Calculated properties

1. BTO in No. 194: PBEsol computed lowest direct bandgap 1.651 eV; vs measured: BaTiO3 (tetragonal, P4mm): smallest direct gap 3.05 eV (single crystal, 298 K, from k^2 extrapolation, optical absorption edge)
2. GeSi₅N₈ in No. 6, under biaxial strain of +1.5% in the (001) plane: GFN1-xTB (tight binding) hole effective mass m_h* harmonically averaged over directions 1.834 m_0, E_strained − E_unstrained 5.123 meV atom⁻¹, mean biaxial stress (tension positive) 4.667 GPa